monoclinic CaTiSiO5 (calcium titanosilicate) (C2/c); r²SCAN; density: 3.54 g/cm³; energy above competing phases: -28 meV/atom; cohesive energy: 6.53 eV/atom [experimental value: density = 3.523 g/cm³ (sphene, 298 K, X-ray diffraction)]